Calculated properties

According to r²SCAN, Cu$_{5}$Au$_{4}$ [#2] has a Cu 3d orbital occupancy per atom of 9.8, an occupied Cu 3d band center relative to the Fermi level of -2.57 eV, an Au 5d orbital occupancy per atom of 9.7 and an occupied Au 5d band center relative to the Fermi level of -4.85 eV. At the r²SCAN+rVV10 level, ordered MgTe$_{0.5}$S$_{0.5}$ [#160] shows a mean Bader effective charge Q$_{B}$ of Mg of 1.64 e, a mean Bader effective charge Q$_{B}$ of Te of -1.60 e and a mean Bader effective charge Q$_{B}$ of S of -1.69 e. According to r²SCAN+rVV10, Ba2AgTe [Cmcm] has an intensity reflection coefficient at 450 nm of 23 %, an intensity reflection coefficient at 550 nm of 17 %, an intensity reflection coefficient at 633 nm of 29 % and an intensity reflection coefficient at 650 nm of 30 %. At the r²SCAN level, CaGa$_{2}$O$_{4}$ [#57] shows a shear modulus μ of 61.3 GPa, a Young's modulus of elasticity of 149 GPa, a Poisson's coefficient ν of 0.21, a ρ of 4.91 g cm⁻³, a B of 69.4 GPa and a Ranganathan–Ostoja-Starzewski anisotropy index of 1.4. According to r²SCAN+rVV10 shifted to the HSE06 gap, C18H15Br2NO2 [Pc] has a refractive index along the b axis at 589 nm of 1.79, a n(589 nm) at 14° from c of 1.94 and a refractive index n at 12° from [100] (λ = 589 nm) of 2.07. According to r²SCAN+rVV10, Tl$_{2}$Sc$_{2}$NpS$_{6}$ [#12] has a density of states effective mass for electrons of 4.4 m_e, an effective density of states for electrons at room temperature of 2.3e+20 cm⁻³, an energy separation to the next conduction band of the same spin of 0.01 eV, a hole effective mass of 2.8 m_e, a hole DOS effective mass of 3.7 m_e and an effective valence band density of states (300 K) of 1.8e+20 cm⁻³. According to r²SCAN, Ta$_{3}$O$_{6}$N [#8] has a splitting of the top two valence bands of 0.12 eV. At the r²SCAN level, LiTaOsSn [F-43m] shows a pressure coefficient of the band gap dE_g/dP of -2.8 meV/GPa, a computed ∂E$_{g}$/∂(ln V) of 0.52 eV, a computed dE_g^dir/d ln V of -1.25 eV and a B of 188 GPa. According to r²SCAN+rVV10, CuAl$_{5}$Te$_{8}$ [#216] has a nearest-neighbour bond length d(Cu–Te) of 2.57 Å and a nearest-neighbour bond length d(Al–Te) of 2.65 Å. According to r²SCAN, ScPdCu [Cmcm] has an average Bader volume per Sc atom of 11.1 Å³, an average Bader volume per Pd atom of 22.5 Å³ and an average Bader volume per Cu atom of 15.3 Å³. According to r²SCAN, Hf$_{3}$CuGa$_{3}$ [#12] has a ρλ along the worst axis of 22.8 ×10⁻¹⁶ Ω m². At the r²SCAN+rVV10 level, AlNS$_{2}$Cl$_{6}$ [#11] shows a computed lowest direct bandgap of 2.08 eV.